We ran rev-vdW-DF2 on subsurface H interstitial in W(110) (6 H* per cell, areal density 10.5 nm⁻², weakest-binding one moved to its minimum-energy site 2.15–4.3 Å under the surface, other H* staying adsorbed) (remark: this method missed its lab check on pure metals) and found that its energy relative to adsorbed H is 1.59 eV.